cubic CdPo [F-43m] by r²SCAN → density 6.93 g/cm³, energy above competing phases -220 meV/atom, cohesive energy 1.99 eV/atom, states at Fermi level 0.00 per eV per atom; vs observed: density = 7.2 g/cm³ (sphalerite)
triclinic Cs2Al2O(PO4)2 [P-1] by r²SCAN → net moment 0.00 μB/atom
tetragonal Fe4Co2B3 [I4/mcm] by r²SCAN → density 7.70 g/cm³, energy above competing phases 34 meV/atom, cohesive energy 5.41 eV/atom, states at Fermi level 0.59 per eV per atom
hexagonal WFe3B2 [P6/mmm] by GGA-PBE → volume 9.7 Å³/atom
monoclinic (CNCl)(CCl4) [P21/m] by r²SCAN → volume 27.3 Å³/atom
α-Hg3S2Cl2 [I213] by HSE → calculated band gap 3.15 eV; vs observed: optical gap = 3.2 eV
trigonal Re2OsC [P-3m1] by r²SCAN → energy of formation -0.05 eV/atom
tetragonal MgRu2O6 [P42/mnm] by HSE → band gap by HSE06 1.34 eV